Computed values

an O vacancy near the monoclinic-HfO₂(001)/amorphous-SiO₂ interface (0.5 Å into the monoclinic HfO2 from interface 2, at a site bonded to 2 Hf + 1 Si) was studied in DFT-r2SCAN (remark: one site in one model; the same calculation in HSE06 missed its lab check), where its trap level E_t(0/-1) above E_V of monoclinic HfO₂ equals 4.37 eV.